{"compound": "bare (0001) surface of α-Al2O3", "system": "O atom (bonded to H and C) of intact adsorbed HCOOH, coverage 0.73 per nm²", "method": "PBEsol ΔSCF on r²SCAN+rVV10 geometries", "remark": "at best metastable, as a reacted form is lower; less sure, as electrons probably drifted into a level that the hole pulls down", "O 1s XPS binding energy referred to the vacuum level of the surface before adsorption and calibrated to a single measured peak [eV]": 541.23, "oxygen 1s core-electron binding energy shift (ΔCEBE) from the same level in the substrate [eV]": 5.76}
{"compound": "hydroxylated m-HfO2(-111) with terminal and bridging OH coverages of 2.3 and 2.3 nm⁻²", "system": "surface O atom (bonded to 3 Hf, and to Si of the adsorbate; 1.2 Å below the adsorbate-free surface's top heavy atom) beside intact adsorbed SiF4, coverage 0.76 per nm²", "method": "r²SCAN ΔSCF on r²SCAN+rVV10 geometries", "remark": "its lab check passed, but had no case like this", "O 1s XPS binding energy referred to the vacuum level of the surface before adsorption and calibrated to a single measured peak [eV]": 535.79, "oxygen 1s core-electron binding energy shift (ΔCEBE) from the same level in the substrate [eV]": 0.58, "initial-state component of the O 1s binding energy shift with respect to the substrate line [eV]": 0.02, "relaxation contribution to the O 1s chemical shift with respect to the substrate peak [eV]": 0.56}
{"compound": "Mo(110), with half a layer of O in threefold hollows (2×1)", "system": "surface O atom (bonded to 3 Mo, and to Hf of the adsorbate; 0.1 Å above the adsorbate-free surface's top heavy atom; one of 2 alike) beside intact adsorbed Hf(OMe)4, coverage 0.89 per nm²", "method": "PBEsol ΔSCF on r²SCAN+rVV10 geometries", "remark": "its lab check passed, but had no case like this", "EB(O 1s) (EF = 0, calibrated to one experimental line) [eV]": 530.88}
{"compound": "bare Rh(111)", "system": "O atom (bonded to O, and to Rh of the surface) of intact adsorbed O2, coverage 1.01 per nm²", "method": "r²SCAN ΔSCF on r²SCAN+rVV10 geometries", "EB(O 1s) (EF = 0, calibrated to one experimental line) [eV]": 530.42}
{"compound": "ZrO2(-111) (monoclinic, hydroxylated, bridging OH at 4.5 nm⁻²)", "system": "surface O atom (bonded to H and Zr; accepting an H bond from O; 0.8 Å above the adsorbate-free surface's top heavy atom) beside intact adsorbed MeOH, coverage 0.75 per nm²", "method": "r²SCAN ΔSCF on r²SCAN+rVV10 geometries", "remark": "its lab check passed, but had no case like this; a bond of the surface opens", "O 1s XPS binding energy referred to the vacuum level of the surface before adsorption and calibrated to a single measured peak [eV]": 535.88, "oxygen 1s core-electron binding energy shift (ΔCEBE) from the same level in the substrate [eV]": 1.22, "initial-state component of the O 1s binding energy shift with respect to the substrate line [eV]": -0.05, "relaxation contribution to the O 1s chemical shift with respect to the substrate peak [eV]": 1.27}
{"compound": "SiO2(101) (α-cristobalite, single SiOH: 4.9 nm⁻²)", "system": "surface O atom (bonded to H and Si, and to Al of the adsorbate; donating an H bond to O; level with the adsorbate-free surface's top heavy atom) beside intact adsorbed Al(OMe)3, coverage 0.61 per nm²", "method": "HSE06 ΔSCF on r²SCAN+rVV10 geometries", "remark": "its lab check passed, but had no case like this", "O 1s XPS binding energy referred to the vacuum level of the surface before adsorption and calibrated to a single measured peak [eV]": 540.01, "oxygen 1s core-electron binding energy shift (ΔCEBE) from the same level in the substrate [eV]": 2.06}
{"compound": "fluorinated hexagonal La2O3(0001), with 15.0 F per nm²", "system": "surface O atom (bonded to 3 La; 2.8 Å below the surface's top heavy atom; one of 2 alike)", "method": "r²SCAN ΔSCF on r²SCAN+rVV10 geometries", "remark": "its lab check passed, but had no case like this; one of several forms of this termination; the surface is metastable, as it has a lower form; a little less sure, as it converged slowly", "O 1s core-electron binding energy (CEBE) relative to vacuum after calibration to a single measured line [eV]": 534.06}
{"compound": "TiN(001)–amorphous HfO2–TiN(001) junction", "system": "O atom (bonded to 1 Al at 1.86 Å and 2 Hf at 2.02 to 2.14 Å; bonded to the added Al; 2.1 Å into the amorphous HfO2 from the electrode's outer plane) at Al on Ti's site (0.3 Å outside the electrode's outer plane) in a stack", "method": "PBEsol ΔSCF on r²SCAN geometries", "remark": "atoms' shifts narrowly missed their lab check; one small model of the interface; the stack has a lower, rebuilt form; the oxide's binding energies are probably too high", "EB(O 1s) relative to EF, calibrated to one measured peak [eV]": 531.09}
{"compound": "clean (10-10)-oriented AlN surface", "system": "O atom (bonded to C) of intact adsorbed CO, coverage 1.08 per nm²", "method": "PBEsol ΔSCF on r²SCAN+rVV10 geometries", "remark": "its lab check passed, but had no case like this; less sure, as electrons probably drifted into a level that the hole pulls down", "O 1s XPS binding energy referred to the vacuum level of the surface before adsorption and calibrated to a single measured peak [eV]": 539.21}
{"compound": "Si(100)(2×1) with 0.5 ML OH and 0.5 ML H paired on each dimer, with OH confined to one side of the row", "system": "O atom (in C2HF3O2; bonded to H and C) of reacted CF3COOH (inserted into a surface Si-Si bond), coverage 0.85 per nm²", "method": "r²SCAN ΔSCF on r²SCAN+rVV10 geometries", "remark": "other products may be lower", "O 1s XPS binding energy referred to the vacuum level of the surface before adsorption and calibrated to a single measured peak [eV]": 537.73}
{"compound": "bare β-Si3N4(0001)", "system": "O atom (in C2H5O; bonded to C, and to Si of the surface) of reacted EtOH (split into C2H5O (on Si) and H (on N)), coverage 0.67 per nm²", "method": "HSE06 ΔSCF on r²SCAN+rVV10 geometries", "remark": "its lab check passed, but had no case like this; the surface is metastable, as it has a lower form; other products may be lower", "O 1s XPS binding energy referred to the vacuum level of the surface before adsorption and calibrated to a single measured peak [eV]": 537.04}
{"compound": "bare Cu(111)", "system": "O atom (in C5MoO5; bonded to C; one of 5 alike) of the adsorbed product of the step Mo(CO)6 → Mo(CO)5* + CO*, coverage 1.14 per nm²", "method": "r²SCAN ΔSCF on r²SCAN+rVV10 geometries", "remark": "its lab check passed, but had no case like this; the product may have lower forms", "EB(O 1s) (EF = 0, calibrated to one experimental line) [eV]": 532.37}
{"compound": "clean (100)-oriented TiN surface", "system": "O atom (bonded to C; O-C 1.15 Å) of intact adsorbed W(CO)6, coverage 0.86 per nm²", "method": "r²SCAN ΔSCF on r²SCAN+rVV10 geometries", "remark": "its lab check passed, but had no case like this; a charge-transfer final state, so the main line may lie higher", "EB(O 1s) (EF = 0, calibrated to one experimental line) [eV]": 533.12}
{"compound": "bare Co(0001) surface", "system": "O atom (bonded to Mo, and to Co of the surface) of intact adsorbed MoO2Cl2, coverage 1.19 per nm²", "method": "PBEsol ΔSCF on r²SCAN+rVV10 geometries", "remark": "its lab check passed, but had no case like this; partly dissociated, with a bond stretched by over 18%; at best metastable, as a reacted form is lower", "EB(O 1s) (EF = 0, calibrated to one experimental line) [eV]": 530.25}
{"compound": "OH-terminated amorphous InGaZnO4 (6.9 OH nm⁻²)", "system": "surface O atom (bonded to H, Ga and In; 0.3 Å below the surface's top heavy atom; one of 2 alike)", "method": "PBEsol ΔSCF on r²SCAN+rVV10 geometries", "remark": "its lab check passed, but had no case like this; one small patch, and a learned potential made the glass; the surface is metastable, as it has a lower form", "O 1s core-electron binding energy (CEBE) relative to vacuum after calibration to a single measured line [eV]": 537.14, "oxygen 1s core-electron binding energy shift (ΔCEBE) from the same level in the substrate [eV]": 2.49}
{"compound": "bare NiAl(110)", "system": "O atom (bonded to C, and to Al of the surface; one of 2 alike) of intact adsorbed W(CO)6, coverage 1.08 per nm²", "method": "RPBE ΔSCF on r²SCAN+rVV10 geometries", "remark": "its lab check passed, but had no case like this; at best metastable, as a reacted form is lower", "EB(O 1s) (EF = 0, calibrated to one experimental line) [eV]": 531.60}
{"compound": "hydroxylated MgO(111), with 13.1 bridging OH per nm²", "system": "surface O atom (bonded to 3 Mg, and to Mg of the adsorbate; level with the adsorbate-free surface's top heavy atom) beside the adsorbed product of the step O-Mg(C5H5)* + H2O → O-Mg(OH)* + CpH (earlier: MgCp2 binds at O-H and loses Cp as CpH), coverage 1.09 per nm²", "method": "r²SCAN ΔSCF on r²SCAN+rVV10 geometries", "remark": "its lab check passed, but had no case like this; the product may have lower forms", "O 1s XPS binding energy referred to the vacuum level of the surface before adsorption and calibrated to a single measured peak [eV]": 531.50, "oxygen 1s core-electron binding energy shift (ΔCEBE) from the same level in the substrate [eV]": -0.73, "initial-state component of the O 1s binding energy shift with respect to the substrate line [eV]": -0.87, "relaxation contribution to the O 1s chemical shift with respect to the substrate peak [eV]": 0.14}
{"compound": "bare W(110)", "system": "O atom (in Cl2MoO; bonded to Mo, and to W of the surface) of the adsorbed product of the step MoO2Cl2 → MoOCl2* + O*, coverage 0.88 per nm²", "method": "r²SCAN ΔSCF on r²SCAN+rVV10 geometries", "remark": "its lab check passed, but had no case like this; the product may have lower forms", "EB(O 1s) (EF = 0, calibrated to one experimental line) [eV]": 529.99}
{"compound": "amorphous ZrO2 sandwiched between TiN(001) electrodes with 5.2 additional O atoms/nm²", "system": "O atom (bonded to 4 Zr at 2.06 to 2.53 Å; 4.1 Å into the amorphous ZrO2 from the electrode's outer plane) in a stack", "method": "LAK ΔSCF on r²SCAN geometries", "remark": "atoms' shifts narrowly missed their lab check; one small model of the interface; the oxide's binding energies are probably too high", "EB(O 1s) relative to EF, calibrated to one measured peak [eV]": 530.16}
{"compound": "gaseous triisopropoxooxovanadium (VO(OiPr)3)", "system": "O atom (bonded to V), isolated molecule", "method": "RPBE ΔSCF on r²SCAN+rVV10 geometries", "remark": "its lab check passed, but lacked some of these elements", "O 1s core-electron binding energy (CEBE) relative to vacuum after calibration to a single measured line [eV]": 536.29, "O 1s chemical shift referenced to the oxygen atom bonded to 2 H in the free H2O molecule [eV]": -3.61}
{"compound": "bare TiO2 rutile (110) surface", "system": "surface O atom (bonded to 3 Ti, and to Hf of the adsorbate; 1.1 Å below the adsorbate-free surface's top heavy atom) beside the adsorbed product of the step HfCl4 → HfCl3* + Cl*, coverage 0.87 per nm²", "method": "PBEsol ΔSCF on r²SCAN+rVV10 geometries", "remark": "its lab check passed, but had no case like this; the product may have lower forms", "O 1s XPS binding energy referred to the vacuum level of the surface before adsorption and calibrated to a single measured peak [eV]": 536.27, "oxygen 1s core-electron binding energy shift (ΔCEBE) from the same level in the substrate [eV]": 0.15}
{"compound": "bare Ru(0001) surface", "system": "O atom (in C9H9O3Ru; bonded to C; one of 3 alike) of the adsorbed product of the step Ru(dmbd)(CO)3 → C9H9O3Ru* + H* (Ru(dmbd)(CO)3 dissociates at a C-H bond of one of the diene's methyls; dmbd = 2,3-dimethylbutadiene), coverage 0.99 per nm²", "method": "RPBE ΔSCF on r²SCAN+rVV10 geometries", "remark": "its lab check passed, but had no case like this; the product may have lower forms; a charge-transfer final state, so the main line may lie higher", "EB(O 1s) (EF = 0, calibrated to one experimental line) [eV]": 533.26}
{"compound": "Ir(111)-(2×2) with 0.25 ML of O in fcc sites", "system": "surface O atom (bonded to S of the adsorbate; 1.5 Å above the adsorbate-free surface's top heavy atom) beside reacted SF4 (split into F2OS (with O from the slab, on Ir) and 2 × F (on Ir)), coverage 0.98 per nm²", "method": "RPBE ΔSCF on r²SCAN+rVV10 geometries", "remark": "its lab check passed, but had no case like this; other products may be lower", "EB(O 1s) (EF = 0, calibrated to one experimental line) [eV]": 531.15}